| compound | symmetry | case | theory | remark | net magnetic moment μ [μB/atom] |
|---|---|---|---|---|---|
| rhombohedral Ni₂Ag₃ | R3̄m | - | HSE12s | doubtful: the run may have ended in a false, metastable or unconverged electronic or spin state | 0.50 |
| trigonal Li₃CeBi₂ | P3̄m1 | under biaxial strain of +0.75% in the (101̄0) plane | WC | - | 0.17 |